Compound & Space group & System & Functional & DOS within ~0.2 eV of EF [states/eV per atom] \\
\hline
Ti₄Ru₅Sn (110) surface & P4/mmm & 6.5 Å thick film & HSE06 & 0.436 \\
VNiGe (001) surface & Pnma & 10.5 Å thick film & PBEsol & 0.882 \\
Rh₂In₂Sn & - & slab cut parallel to the (10-10) plane, thickness t ≈ 8 Å (ordered-cell indices), Ga substitution at the outermost In sites & r2SCAN & 0.466 \\
Ti₂VIr₃ (110) surface & P4/mmm & 8.0 Å thick film & r2SCAN & 0.861 \\